DFT results

Within PBEsol, the close-packed ledge of type A, with a fourfold microfacet, on (111)-oriented surfaces of cubic nickel (Ni) (Fm3̄m, #225) (stepped (223) face without reconstruction, monolayer steps, 9.9 Å terrace width, mean of the 9-coordinate Ni atoms counting bonds up to 2.94 Å) is found to have an outward displacement from the bulk position normal to the vicinal surface of -0.03 Å, a mean signed deviation of bond lengths from their bulk values of -0.6 %, a mean energy of the filled d states (E_F set to zero) of -1.82 eV and a site-resolved magnetic moment of 0.68 μB.
The step edge parallel to [0001] between (101̄0) terraces of hexagonal cobalt metal (Co) (P6₃/mmc, #194) (one-layer step derived from non-reconstructed vicinal (41̄3̄0), 8.6 Å terraces capped by a narrowly spaced plane pair, second most energetically favorable edge termination at the PBEsol level, its lowest-coordination site being Co with 5 nearest neighbors, mean value for Co atoms having 9 neighbors inside a 2.92 Å radius) was studied in PBEsol, where its outward displacement from the bulk position normal to the vicinal surface equals -0.01 Å, its mean signed deviation of bond lengths from their bulk values equals -0.9 %, its mean energy of the filled d states (E_F set to zero) equals -2.07 eV and its site-resolved magnetic moment equals 1.68 μB.
Within r²SCAN, the (101̄0) surface plane of hexagonal cadmium(II) selenide (CdSe) (P6₃mc, #186) (B4 structure, 18.8 Å slab, (1×1) surface relaxation, cut through a 2.50 Å interplanar gap, top and bottom each ending in Cd and Se, Cd site 1.34 Å inward of the outermost atom) is found to have an out-of-plane displacement Δz from the bulk site (positive outward) of 0.12 Å, an in-plane shift Δr_∥ from the bulk lattice site of 0.06 Å, a net Bader charge of 0.79 e and a d_min(Cd-Se) of 2.63 Å.
The (001) surface plane of tetragonal tantalum monophosphide (TaP) (I4₁md, #109) (NbAs-type, 17.1 Å thick, relaxed p(1×1) cell, d(cut) = 1.90 Å, Ta termination opposite P termination, P side, Ta at 0.96 Å below the surface-most atom) was studied in r²SCAN (remark: r2SCAN probably overstates the clean faces' magnetism; the clean faces are a reconstruction, which may need heat to form), where its out-of-plane displacement Δz from the bulk site (positive outward) equals 0.02 Å, its in-plane shift Δr_∥ from the bulk lattice site equals 0.00 Å, its net Bader charge equals 1.48 e and its d_min(Ta-P) equals 2.536 Å.